rVV10 run on Pb₂HgS₂I₂ (C2/m), neutral vacancy on the Pb sublattice (V(Pb)), vs. pure elements, 35 atoms/cell (remark: doubtful) finished: formation enthalpy = 3.42 eV
HSE run on Ag3PSe4 (P-43n) finished: theoretical largest gap near E_F = 0.950 eV, theoretical electronic gap between occupied and empty levels = 0.950 eV
PBEsol+DMFT run on Cr₈Co (I4/mmm) finished: largest long-lived d-shell local moment in the paramagnetic state = 0.807 μ_B, max. instantaneous d moment = 1.998 μ_B
HSE12s run on Pd₂TeSe₆ (P-31m), (11-20) facet, slab thickness = 10.1 Å finished: conduction band minimum below the vacuum level = 4.81 eV
PET-OMAD-S (machine-learned potential) run on K2BaTa3O9 (P-3m1), Zr substituting for Ta (site 2 of 2), 1 in 6 finished: substitution energy = -1.90 eV
HSE run on AlGaSeSTe (Cc) finished: theoretical E_g = 2.85 eV
HSE run on Sn₂Si₅C₆Ge (P1), neutral Ge self-interstitial (Geᵢ), calculated in a cell of 28 atoms finished: mean density of states in a window of roughly ±0.4 eV centred on E_F = 0.101 states/eV per atom
optB88-vdW run on Hf₃V₈Mo (Cm) finished: mean density of states in a window of roughly ±0.4 eV centred on E_F = 1.546 states/eV per atom
SCAN+rVV10 run on CuAuInAlTe₄ (C2) (remark: doubtful: the gap is so narrow that the bands may be crossed or inverted) finished: theoretical E_g = 0.08 eV
SevenNet-0 (machine-learned potential) run on MoRh₄Pt₄ (I4/mmm) finished: single-crystal elastic constant C44 = 92.26 GPa, ν_H = 0.383, polycrystalline longitudinal sound velocity = 4.515 km/s, isotropic aggregate V_S = 1.966 km/s, elastic-constant Debye temperature T_D = 267.7 K
LDA (VWN) run on NbBSe (R-3m) (remark: doubtful) finished: mean density of states in a window of roughly ±0.4 eV centred on E_F = 0.203 states/eV per atom
r²SCAN run on Ra₂ZrO₄ (I4/mmm), (001) facet, slab thickness = 13.8 Å finished: conduction band minimum below the vacuum level = 0.54 eV
AM05 run on CuPtSb (F-43m), (110) surface, 6.4 Å film finished: mean density of states in a window of roughly ±0.2 eV centred on E_F = 0.368 states/eV per atom
r²SCAN run on HfCoSi (Pnma), (001) surface, 7.0 Å film finished: average nearest-neighbour interatomic distance = 2.403 Å, film thickness (nucleus to nucleus) = 5.851 Å, minimum interatomic distance = 2.253 Å
SevenNet-l3i5 (machine-learned potential) run on Ta₅Cu (C2/m) (remark: doubtful: it relaxed to a cell whose proportions differ from the given one's by over 8%) finished: mean atomic volume = 17.3 Å³ per atom
GGA-PBEsol run on LaPd₅Ag₂ (I4/mmm) finished: mean atomic volume = 16.7 Å³ per atom
PET-OMat-S (machine-learned potential) run on BiSbTe₃, neutral Te on the Bi site (Te(Bi)) in a sheet, vs. pure elements, 20 atoms/cell finished: formation enthalpy = 1.06 eV
r²SCAN run on CrCo₃ (P6₃/mmc), (0001) facet, slab thickness = 7.8 Å (remark: doubtful: it includes the strain energy of another functional's geometry) finished: γ_surf = 2.81 J/m²
r²SCAN run on InAl₃As₂Sb₂ (P-4m2) finished: lattice parameter a = 4.268 Å, lattice parameter c = 12.05 Å
optB88-vdW run on MoPd₃Rh₅ (Imm2) (remark: doubtful: it includes the strain energy of another functional's geometry) finished: enthalpy of mixing ΔH_mix from the I4/mmm end members MoPd₈ and MoRh₈ = 46.45 meV atom⁻¹
PET-MAD-S 1.6 (machine-learned potential) run on BaCa₂Au₂ (Cmc2₁), (110) facet, slab thickness = 8.3 Å finished: γ_surf = 0.67 J/m²
GGA-PBEsol run on Nb₂WMo₄ (R3m), Mn dopant on a Mo site (Mn(Mo)) (next to 4 Mo and 4 Nb), 1 in every 16 substituted finished: substitution energy = 0.47 eV
rev-vdW-DF2 run on Mg₃PdGa (Pmmn) (remark: doubtful: it includes the strain energy of another functional's geometry) finished: enthalpy of formation = -0.34 eV atom⁻¹
r²SCAN run on Mg₂Pt₃Si (R-3m) finished: mean atomic volume = 16.0 Å³ per atom